{"formula": "B2 BeRh", "xc": "RPBE + Boltzmann transport with electron-phonon scattering", "remark": "the same calculation in r2SCAN missed its lab check on Hall coefficients for a constant mean free path", "ordinary Hall coefficient for ωcτ ≪ 1 at 295 K (RH < 0 for electrons) [×10⁻¹⁰ m³/C]": 1.33, "phonon-limited μH(295 K) [cm2/V·s]": 20}
{"formula": "Li3Pd", "sg": "Fm-3m", "case": "r2SCAN structure", "xc": "r2SCAN + Boltzmann transport with a constant mean free path", "remark": "this method missed its lab check", "ordinary Hall coefficient for ωcτ ≪ 1 at 295 K (RH < 0 for electrons) [×10⁻¹⁰ m³/C]": 2.68}
{"formula": "Ni12BaB6", "sg": "No. 166", "case": "r2SCAN structure", "xc": "HSE06 + Boltzmann transport with a constant mean free path", "remark": "the same calculation in r2SCAN missed its lab check; a component's sign depends on the scattering that is assumed", "ordinary Hall effect (OHE) coefficient in a weak a-axis magnetic field at 295 K (negative for electrons) [×10⁻¹⁰ m³/C]": -1.63, "low-field ordinary Hall coefficient RH at 295 K for B ∥ c [×10⁻¹⁰ m³/C]": 0.712, "orientationally averaged weak-field ordinary Hall coefficient at 295 K [×10⁻¹⁰ m³/C]": -0.847}
{"formula": "FeScB4", "sg": "No. 55", "case": "r2SCAN structure, axes c < a < b", "xc": "HSE06 + Boltzmann transport with a constant mean free path", "remark": "the same calculation in r2SCAN missed its lab check; a component's sign depends on the scattering that is assumed", "ordinary Hall effect (OHE) coefficient in a weak a-axis magnetic field at 295 K (negative for electrons) [×10⁻¹⁰ m³/C]": 3.85, "ordinary low-field Hall coefficient RH for B ∥ b at 295 K (negative for electrons) [×10⁻¹⁰ m³/C]": -7.15, "low-field ordinary Hall coefficient RH at 295 K for B ∥ c [×10⁻¹⁰ m³/C]": -31.6, "orientationally averaged weak-field ordinary Hall coefficient at 295 K [×10⁻¹⁰ m³/C]": -11.6}
{"formula": "CuZrSi", "sg": "No. 62", "case": "r2SCAN structure, axes b < a < c", "xc": "HSE06 + Boltzmann transport with a constant mean free path", "remark": "the same calculation in r2SCAN missed its lab check", "ordinary Hall effect (OHE) coefficient in a weak a-axis magnetic field at 295 K (negative for electrons) [×10⁻¹⁰ m³/C]": 3.16, "ordinary low-field Hall coefficient RH for B ∥ b at 295 K (negative for electrons) [×10⁻¹⁰ m³/C]": 4.44, "low-field ordinary Hall coefficient RH at 295 K for B ∥ c [×10⁻¹⁰ m³/C]": 1.22, "orientationally averaged weak-field ordinary Hall coefficient at 295 K [×10⁻¹⁰ m³/C]": 2.94}
{"formula": "NiW3B3", "sg": "No. 63", "case": "r2SCAN structure, axes a < b < c", "xc": "HSE06 + Boltzmann transport with a constant mean free path", "remark": "the same calculation in r2SCAN missed its lab check", "ordinary Hall effect (OHE) coefficient in a weak a-axis magnetic field at 295 K (negative for electrons) [×10⁻¹⁰ m³/C]": -4.03, "ordinary low-field Hall coefficient RH for B ∥ b at 295 K (negative for electrons) [×10⁻¹⁰ m³/C]": -1.20, "low-field ordinary Hall coefficient RH at 295 K for B ∥ c [×10⁻¹⁰ m³/C]": -2.16, "orientationally averaged weak-field ordinary Hall coefficient at 295 K [×10⁻¹⁰ m³/C]": -2.46}
{"formula": "Os2BaP2", "sg": "No. 139", "case": "r2SCAN structure", "xc": "r2SCAN + Boltzmann transport with a constant mean free path", "remark": "this method missed its lab check; so anisotropic that a polycrystal's value can lie far from the mean", "ordinary Hall effect (OHE) coefficient in a weak a-axis magnetic field at 295 K (negative for electrons) [×10⁻¹⁰ m³/C]": 3.47, "low-field ordinary Hall coefficient RH at 295 K for B ∥ c [×10⁻¹⁰ m³/C]": -0.662, "orientationally averaged weak-field ordinary Hall coefficient at 295 K [×10⁻¹⁰ m³/C]": 2.09}
{"formula": "ZnMgY", "sg": "No. 189", "case": "r2SCAN structure", "xc": "LAK + Boltzmann transport with a constant mean free path", "remark": "the same calculation in r2SCAN missed its lab check; so anisotropic that a polycrystal's value can lie far from the mean", "ordinary Hall effect (OHE) coefficient in a weak a-axis magnetic field at 295 K (negative for electrons) [×10⁻¹⁰ m³/C]": 1.02, "low-field ordinary Hall coefficient RH at 295 K for B ∥ c [×10⁻¹⁰ m³/C]": 7.83, "orientationally averaged weak-field ordinary Hall coefficient at 295 K [×10⁻¹⁰ m³/C]": 3.29}
{"formula": "SrPtIn2", "sg": "Cmcm", "case": "r2SCAN structure, axes a < c < b", "xc": "PBEsol + Boltzmann transport with a constant mean free path", "remark": "the same calculation in r2SCAN missed its lab check", "ordinary Hall effect (OHE) coefficient in a weak a-axis magnetic field at 295 K (negative for electrons) [×10⁻¹⁰ m³/C]": -6.29, "ordinary low-field Hall coefficient RH for B ∥ b at 295 K (negative for electrons) [×10⁻¹⁰ m³/C]": 1.92, "low-field ordinary Hall coefficient RH at 295 K for B ∥ c [×10⁻¹⁰ m³/C]": -2.01, "orientationally averaged weak-field ordinary Hall coefficient at 295 K [×10⁻¹⁰ m³/C]": -2.13}
{"formula": "RhNbP", "sg": "No. 62", "case": "r2SCAN structure, axes b < a < c", "xc": "LAK + Boltzmann transport with a constant mean free path", "remark": "the same calculation in r2SCAN missed its lab check; a component's sign depends on the scattering that is assumed", "ordinary Hall effect (OHE) coefficient in a weak a-axis magnetic field at 295 K (negative for electrons) [×10⁻¹⁰ m³/C]": 0.352, "ordinary low-field Hall coefficient RH for B ∥ b at 295 K (negative for electrons) [×10⁻¹⁰ m³/C]": -5.61, "low-field ordinary Hall coefficient RH at 295 K for B ∥ c [×10⁻¹⁰ m³/C]": -3.17, "orientationally averaged weak-field ordinary Hall coefficient at 295 K [×10⁻¹⁰ m³/C]": -2.81}
{"formula": "theta-copper dialuminide", "case": "r2SCAN structure", "xc": "HSE06 + Boltzmann transport with a constant relaxation time", "remark": "the same calculation in r2SCAN missed its lab check on Hall coefficients for a constant mean free path; a component's sign depends on the scattering that is assumed", "ordinary Hall effect (OHE) coefficient in a weak a-axis magnetic field at 295 K (negative for electrons) [×10⁻¹⁰ m³/C]": 0.709, "low-field ordinary Hall coefficient RH at 295 K for B ∥ c [×10⁻¹⁰ m³/C]": -0.235, "orientationally averaged weak-field ordinary Hall coefficient at 295 K [×10⁻¹⁰ m³/C]": 0.394}
{"formula": "MoHfSi", "sg": "No. 62", "case": "r2SCAN structure, axes b < a < c", "xc": "LAK + Boltzmann transport with a constant relaxation time", "remark": "the same calculation in r2SCAN missed its lab check on Hall coefficients for a constant mean free path; a component's sign depends on the scattering that is assumed", "ordinary Hall effect (OHE) coefficient in a weak a-axis magnetic field at 295 K (negative for electrons) [×10⁻¹⁰ m³/C]": -1.10, "ordinary low-field Hall coefficient RH for B ∥ b at 295 K (negative for electrons) [×10⁻¹⁰ m³/C]": -7.83, "low-field ordinary Hall coefficient RH at 295 K for B ∥ c [×10⁻¹⁰ m³/C]": 4.07, "orientationally averaged weak-field ordinary Hall coefficient at 295 K [×10⁻¹⁰ m³/C]": -1.62}
{"formula": "Pt3Ge2", "sg": "No. 63", "case": "r2SCAN structure, axes a < c < b", "xc": "HSE06 + Boltzmann transport with a constant relaxation time", "remark": "the same calculation in r2SCAN missed its lab check on Hall coefficients for a constant mean free path; a component's sign depends on the scattering that is assumed", "ordinary Hall effect (OHE) coefficient in a weak a-axis magnetic field at 295 K (negative for electrons) [×10⁻¹⁰ m³/C]": -0.838, "ordinary low-field Hall coefficient RH for B ∥ b at 295 K (negative for electrons) [×10⁻¹⁰ m³/C]": -1.85, "low-field ordinary Hall coefficient RH at 295 K for B ∥ c [×10⁻¹⁰ m³/C]": -0.154, "orientationally averaged weak-field ordinary Hall coefficient at 295 K [×10⁻¹⁰ m³/C]": -0.947}
{"formula": "Bi2Pd3S2", "sg": "No. 199", "case": "r2SCAN structure", "xc": "PBEsol + Boltzmann transport with a constant mean free path", "remark": "the same calculation in r2SCAN missed its lab check", "ordinary Hall coefficient for ωcτ ≪ 1 at 295 K (RH < 0 for electrons) [×10⁻¹⁰ m³/C]": 5.20}
{"formula": "InZrCu2", "sg": "No. 225", "case": "r2SCAN structure", "xc": "PBEsol + Boltzmann transport with a constant relaxation time", "remark": "the same calculation in r2SCAN missed its lab check on Hall coefficients for a constant mean free path", "ordinary Hall coefficient for ωcτ ≪ 1 at 295 K (RH < 0 for electrons) [×10⁻¹⁰ m³/C]": -2.44}
{"formula": "Tl2Pd3Se2", "sg": "No. 166", "case": "r2SCAN structure", "xc": "r2SCAN + Boltzmann transport with a constant relaxation time", "remark": "this method missed its lab check on Hall coefficients for a constant mean free path", "ordinary Hall effect (OHE) coefficient in a weak a-axis magnetic field at 295 K (negative for electrons) [×10⁻¹⁰ m³/C]": -2.23, "low-field ordinary Hall coefficient RH at 295 K for B ∥ c [×10⁻¹⁰ m³/C]": -1.01, "orientationally averaged weak-field ordinary Hall coefficient at 295 K [×10⁻¹⁰ m³/C]": -1.82}
{"formula": "monoclinic Nb6C5", "case": "r2SCAN structure, axes c < a < b", "xc": "r2SCAN + Boltzmann transport with a constant mean free path", "remark": "this method missed its lab check; the bands' parts of the mean Hall coefficient nearly cancel, so unequal scattering could change even its sign", "orientationally averaged weak-field ordinary Hall coefficient at 295 K [×10⁻¹⁰ m³/C]": -2.78}
{"formula": "Cu4Lu3Ge4", "sg": "No. 71", "case": "r2SCAN structure, axes a < b < c", "xc": "HSE06 + Boltzmann transport with a constant relaxation time", "remark": "the same calculation in r2SCAN missed its lab check on Hall coefficients for a constant mean free path; a component's sign depends on the scattering that is assumed; so anisotropic that a polycrystal's value can lie far from the mean", "ordinary Hall effect (OHE) coefficient in a weak a-axis magnetic field at 295 K (negative for electrons) [×10⁻¹⁰ m³/C]": 6.29, "ordinary low-field Hall coefficient RH for B ∥ b at 295 K (negative for electrons) [×10⁻¹⁰ m³/C]": 1.10, "low-field ordinary Hall coefficient RH at 295 K for B ∥ c [×10⁻¹⁰ m³/C]": 9.39, "orientationally averaged weak-field ordinary Hall coefficient at 295 K [×10⁻¹⁰ m³/C]": 5.59}
{"formula": "Li7Pb2", "sg": "P-3m1", "case": "r2SCAN structure", "xc": "PBEsol + Boltzmann transport with a constant relaxation time", "remark": "the same calculation in r2SCAN missed its lab check on Hall coefficients for a constant mean free path; so anisotropic that a polycrystal's value can lie far from the mean", "ordinary Hall effect (OHE) coefficient in a weak a-axis magnetic field at 295 K (negative for electrons) [×10⁻¹⁰ m³/C]": 8.09, "low-field ordinary Hall coefficient RH at 295 K for B ∥ c [×10⁻¹⁰ m³/C]": 9.45, "orientationally averaged weak-field ordinary Hall coefficient at 295 K [×10⁻¹⁰ m³/C]": 8.54}
{"formula": "Ni11Zr9", "sg": "No. 87", "case": "r2SCAN structure", "xc": "LAK + Boltzmann transport with a constant relaxation time", "remark": "the same calculation in r2SCAN missed its lab check on Hall coefficients for a constant mean free path", "ordinary Hall effect (OHE) coefficient in a weak a-axis magnetic field at 295 K (negative for electrons) [×10⁻¹⁰ m³/C]": 2.23, "low-field ordinary Hall coefficient RH at 295 K for B ∥ c [×10⁻¹⁰ m³/C]": 9.21, "orientationally averaged weak-field ordinary Hall coefficient at 295 K [×10⁻¹⁰ m³/C]": 4.55}
{"formula": "delta-Ni2Al3", "sg": "P-3m1", "xc": "r2SCAN + Boltzmann transport with electron-phonon scattering", "remark": "this method missed its lab check on Hall coefficients for a constant mean free path", "ordinary Hall effect (OHE) coefficient in a weak a-axis magnetic field at 295 K (negative for electrons) [×10⁻¹⁰ m³/C]": 2.47, "low-field ordinary Hall coefficient RH at 295 K for B ∥ c [×10⁻¹⁰ m³/C]": 3.80, "orientationally averaged weak-field ordinary Hall coefficient at 295 K [×10⁻¹⁰ m³/C]": 2.92, "Hall mobility μH limited by electron-phonon scattering (T = 295 K, from orientationally averaged quantities) [cm2/V·s]": 60}
{"formula": "α-molybdenum digermanide", "case": "r2SCAN structure, axes b < a < c", "xc": "r2SCAN + Boltzmann transport with a constant relaxation time", "remark": "this method missed its lab check on Hall coefficients for a constant mean free path; a component's sign depends on the scattering that is assumed", "ordinary Hall effect (OHE) coefficient in a weak a-axis magnetic field at 295 K (negative for electrons) [×10⁻¹⁰ m³/C]": -2.43, "ordinary low-field Hall coefficient RH for B ∥ b at 295 K (negative for electrons) [×10⁻¹⁰ m³/C]": -83.8, "low-field ordinary Hall coefficient RH at 295 K for B ∥ c [×10⁻¹⁰ m³/C]": -68.2, "orientationally averaged weak-field ordinary Hall coefficient at 295 K [×10⁻¹⁰ m³/C]": -51.5}
{"formula": "Sn7Ir3", "sg": "No. 229", "case": "r2SCAN structure", "xc": "HSE06 + Boltzmann transport with a constant relaxation time", "remark": "the same calculation in r2SCAN missed its lab check on Hall coefficients for a constant mean free path; its Fermi surface is small, so slight doping could change this greatly", "ordinary Hall coefficient for ωcτ ≪ 1 at 295 K (RH < 0 for electrons) [×10⁻¹⁰ m³/C]": 441}
{"formula": "pyrite-type platinum dibismuthide", "sg": "No. 205", "case": "r2SCAN structure", "xc": "r2SCAN+SOC + Boltzmann transport with a constant mean free path", "remark": "the same calculation in r2SCAN missed its lab check; without dispersion, so weakly bound layers or chains may lie too far apart; the mean Hall coefficient's sign depends on the scattering that is assumed", "ordinary Hall coefficient for ωcτ ≪ 1 at 295 K (RH < 0 for electrons) [×10⁻¹⁰ m³/C]": 26.2}